Simulation summary

At the r²SCAN+rVV10 level, SnSi3S4Te4 (P1) shows a formation energy of -0.39 eV/atom.